At the HSE06 hybrid DFT level, yavapaiite-type BaGe(PO4)2 (C2/m, No. 12) shows a calculated band gap of 6.54 eV.